Ti3AuGa2 (space group P4/mmm) by DFT (r2SCAN) → Fermi-level DOS including spin-orbit effects 0.71 per eV per atom
In2Au8Cu3 (space group Cmmm) by DFT (r2SCAN) → Fermi-level DOS including spin-orbit effects 0.31 per eV per atom
In3TlY4 (space group P4/mmm) by DFT (r2SCAN) → Fermi-level DOS including spin-orbit effects 0.54 per eV per atom
URu2Rh (space group P4/mmm) by DFT (r2SCAN) → Fermi-level DOS including spin-orbit effects 0.75 per eV per atom
NbZr3Hf2N6 (space group C2/m) by DFT (r2SCAN) → Fermi-level DOS including spin-orbit effects 0.31 per eV per atom, cohesive energy Ec including the spin-orbit interaction 7.12 eV per atom
Pt8Rh2Hf (space group C2/m) by DFT (r2SCAN) → Fermi-level DOS including spin-orbit effects 1.13 per eV per atom, cohesive energy Ec including the spin-orbit interaction 5.65 eV per atom
ScAgBi2 (space group P4/mmm) by DFT (r2SCAN) → Fermi-level DOS including spin-orbit effects 0.59 per eV per atom
SnPt3La (space group I4mm) by DFT (r2SCAN) → Fermi-level DOS including spin-orbit effects 0.51 per eV per atom